DFT results

compound & case & theory & remark & thermochemical onset at 0 K [eV] \\
\hline
the gas-phase ion-pair formation e⁻ + BBr3(NCMe) → BBr3⁻ + MeCN⁺ + e⁻ & NCMe: acetonitrile & CCSD(T)//ωB97X-D3(BJ) & not checked against measurements & 11.68 \\
gas-phase dissociative electron attachment e⁻ + MgCp(NHMe) → Mg(NHMe) + Cp⁻ & - & ωB97M-V//ωB97X-D3(BJ) & not checked against measurements & 1.84 \\
Cl-atom loss on electron ionization of gaseous TiCl$_2$(NH$_2$)$_2$ (products: TiCl(NH$_2$)$_2$⁺ + Cl + 2 e⁻) & - & ωB97M-V//ωB97X-D3(BJ) & not checked against measurements & 11.44 \\
dissociative electron capture by gaseous HfCl$_3$(NH$_3$) to form the HfCl$_3$⁻ anion and neutral NH$_3$ & - & r²SCAN-D4//ωB97X-D3(BJ) & not checked against measurements & -0.10 \\